## zinc-doped GaSb with a dopant concentration of 10^19.35 cm⁻³, annealed at 450 °C after growth at 625 °C, an anion share of 0.5 and a hydrogen partial pressure of 10^−2 bar
VASP (PBEsol) results
remark: in holes, at the solubility limit
log₁₀ of the upper limit on doping in cm⁻³: 20.64

## Mg-doped CuAlO2 (10^15 cm⁻³) grown at 1100 °C with an anion share of 1 and a Cu share of 0.5
VASP (PBEsol) results
remark: in holes, at the solubility limit
log₁₀ of the upper limit on doping in cm⁻³: 20.83

## SnSe with Na impurities at 10^19.95 cm⁻³, grown at 700 °C under conditions corresponding to 1 on a scale from anion-poor (0) to anion-rich (1)
VASP (PBEsol with hybrid band edges) results
remark: in holes, at the solubility limit
log₁₀ of the upper limit on doping in cm⁻³: 20.44

## diamond (C), doped with 10^20.4 cm⁻³ B, grown at 1700 °C
VASP (PBEsol) results
remark: in holes, at the solubility limit
log₁₀ of the upper limit on doping in cm⁻³: 20.32

## GaSb with Zn impurities at 10^20.6 cm⁻³, grown at 700 °C under conditions corresponding to 0.73 on a scale from anion-poor (0) to anion-rich (1)
Our DFT code (r2SCAN) results
remark: in holes, at the solubility limit
log₁₀ of the upper limit on doping in cm⁻³: 20.81

## BAs, doped with 10^19.2 cm⁻³ Be, grown at 900 °C with anion share 0.5
HSE (25% exact exchange, 33% in cubic BN) defect energies in mass action results
remark: in holes, at the solubility limit
log₁₀ of the upper limit on doping in cm⁻³: 19.02

## WS2, doped with 10^20.65 cm⁻³ Ta, grown at 1100 °C with anion share 0.8
HSE06 defect energies with mass action results
remark: in holes, at the solubility limit
log₁₀ of the upper limit on doping in cm⁻³: 20.75

## GaAs with Ca impurities at 10^19.5 cm⁻³, grown at 550 °C under conditions corresponding to 0.8 on a scale from anion-poor (0) to anion-rich (1)
VASP (PBEsol) results
remark: in holes, at the solubility limit
log₁₀ of the upper limit on doping in cm⁻³: 16.40

## solid solution of 10 mol% CdTe in ZnTe, P-doped at a level of 10^17.05 cm⁻³, grown under hydrogen (10^0 bar, 750 °C, anion share 0.4) and thermally annealed at 400 °C
Our DFT code (r2SCAN) results
remark: in holes, at the solubility limit
log₁₀ of the upper limit on doping in cm⁻³: 19.86

## GaAs, doped with 10^18.45 cm⁻³ Be, grown at 830 °C with anion share 0.33
Our DFT code (r2SCAN) results
remark: in holes, at the solubility limit
log₁₀ of the upper limit on doping in cm⁻³: 20.36

## ZnTe co-doped with 10^18.8 cm⁻³ P and 10^17.5 cm⁻³ S and grown at 1000 °C with an anion share of 0.1
HSE (33% exact exchange) defect energies in mass action results
remark: in holes, at the solubility limit
log₁₀ of the upper limit on doping in cm⁻³: 19.58

## SnS doped to 10^18.75 cm⁻³ with sodium and grown at 480 °C in 10^0 bar of hydrogen with the anion chemical potential a fraction 1 of the way from the anion-poor to the anion-rich limit
Our DFT code (r2SCAN) results
remark: hydrogen from H2 or its compound with the anion, whichever gives it the lower chemical potential; in holes, at the solubility limit
log₁₀ of the upper limit on doping in cm⁻³: 20.45

## Si-doped AlGaN (90% Al, [Si] = 10^18.7 cm⁻³) grown at 1120 °C with Δμ(N) = −0.18 eV
HSE (32% exact exchange) defect energies with charge neutrality results
remark: the most electrons that any dose of the donor gives
log₁₀ of the upper limit on doping in cm⁻³: 15.70

## GaAs with Zn impurities at 10^20.46 cm⁻³, grown at 900 °C under conditions corresponding to 0.72 on a scale from anion-poor (0) to anion-rich (1)
VASP (PBEsol) results
remark: in holes, at the solubility limit
log₁₀ of the upper limit on doping in cm⁻³: 20.85

## solid solution of 3 mol% MgTe in ZnTe, P-doped at a level of 10^18.3 cm⁻³, grown under hydrogen (10^0 bar, 1000 °C, anion share 0.25) and thermally annealed at 450 °C
VASP (PBEsol with hybrid band edges) results
remark: in holes, at the solubility limit
log₁₀ of the upper limit on doping in cm⁻³: 19.27

## BP with Si impurities at 10^19.05 cm⁻³, grown at 1100 °C under conditions corresponding to 0.4 on a scale from anion-poor (0) to anion-rich (1)
VASP (PBEsol with hybrid band edges) results
remark: in holes, at the solubility limit
log₁₀ of the upper limit on doping in cm⁻³: 18.12

## WSe2 with Ta impurities at 10^19.3 cm⁻³, grown at 950 °C under conditions corresponding to 0.6 on a scale from anion-poor (0) to anion-rich (1)
Our DFT code (r2SCAN) results
remark: in holes, at the solubility limit
log₁₀ of the upper limit on doping in cm⁻³: 20.92

## 10^18.5 cm⁻³ B-doped 4H-SiC from growth at 1500 °C and anion share 1
Our DFT code (r2SCAN) results
remark: in holes, at the solubility limit
log₁₀ of the upper limit on doping in cm⁻³: 18.01

## Zn-doped CuGaS2 (10^20.4 cm⁻³) grown at 900 °C with an anion share of 1 and a Cu share of 1
Our DFT code (r2SCAN) results
remark: in holes, at the solubility limit
log₁₀ of the upper limit on doping in cm⁻³: 21.18

## silicon containing 10^20.5 gallium atoms per cm³ and grown at 1200 °C
HSE (25% exact exchange in Si, 33% in Ge) defect energies with mass action results
remark: in holes, at the solubility limit
log₁₀ of the upper limit on doping in cm⁻³: 20.06

## CdTe with As impurities at 10^17.3 cm⁻³, grown at 500 °C under conditions corresponding to 0.1 on a scale from anion-poor (0) to anion-rich (1)
VASP (PBEsol with hybrid band edges) results
remark: in holes, at the solubility limit
log₁₀ of the upper limit on doping in cm⁻³: 16.68

## WS2 with 20% MoS2, doped with 10^16 cm⁻³ Nb, grown at 700 °C with anion share 1
Our DFT code (r2SCAN) results
remark: in holes, at the solubility limit
log₁₀ of the upper limit on doping in cm⁻³: 20.35

## Si with 10% Ge, doped with 10^20.22 cm⁻³ Ga, grown at 900 °C
VASP (PBEsol with hybrid band edges) results
remark: in holes, at the solubility limit
log₁₀ of the upper limit on doping in cm⁻³: 19.64

## ZnTe, doped with 10^18.1 cm⁻³ As, grown at 1000 °C with anion share 0.5 and 10^−1 bar of hydrogen, annealed at 500 °C
VASP (PBEsol with hybrid band edges) results
remark: in holes, at the solubility limit
log₁₀ of the upper limit on doping in cm⁻³: 19.23

## beryllium-doped GaSb with a dopant concentration of 10^19.75 cm⁻³, annealed at 550 °C after growth at 700 °C, an anion share of 0.65 and a hydrogen partial pressure of 10^−0.5 bar
VASP (PBEsol with hybrid band edges) results
remark: in holes, at the solubility limit
log₁₀ of the upper limit on doping in cm⁻³: 19.97

## Zn-doped CuInSe2 (10^18 cm⁻³) grown at 400 °C with an anion share of 1 and a Cu share of 1
Our DFT code (r2SCAN) results
remark: in holes, at the solubility limit
log₁₀ of the upper limit on doping in cm⁻³: 21.11

## MoSe2 with Nb impurities at 10^19.6 cm⁻³, grown at 440 °C under conditions corresponding to 0 on a scale from anion-poor (0) to anion-rich (1)
Our DFT code (r2SCAN) results
remark: in holes, at the solubility limit
log₁₀ of the upper limit on doping in cm⁻³: 19.57

## GaAs-based alloy (GaP fraction: 40%, dopant: Be, doping level: 10^17.9/cm³, growth temp.: 1000 °C, anion share: 0.3)
VASP (PBEsol with hybrid band edges) results
remark: in holes, at the solubility limit
log₁₀ of the upper limit on doping in cm⁻³: 19.79

## boron-doped silicon with a dopant concentration of 10^19.4 cm⁻³, grown at 1200 °C under a hydrogen partial pressure of 10^−3.5 bar
VASP (PBEsol with hybrid band edges) results
remark: in holes, at the solubility limit
log₁₀ of the upper limit on doping in cm⁻³: 19.95

## gallium-doped germanium with a dopant concentration of 10^20.5 cm⁻³, grown at 750 °C under a hydrogen partial pressure of 10^0 bar
VASP (PBEsol with hybrid band edges) results
remark: in holes, at the solubility limit
log₁₀ of the upper limit on doping in cm⁻³: 20.54

## GaAs-based alloy (AlAs fraction: 40%, dopant: Be, doping level: 10^19/cm³, growth temp.: 900 °C, anion share: 0.7)
Our DFT code (r2SCAN) results
remark: in holes, at the solubility limit
log₁₀ of the upper limit on doping in cm⁻³: 20.45

## BP, doped with 10^19.8 cm⁻³ Be, grown at 1100 °C with anion share 0.25
HSE06 (33% exact exchange in cubic BN) defect energies in mass action results
remark: in holes, at the solubility limit
log₁₀ of the upper limit on doping in cm⁻³: 18.85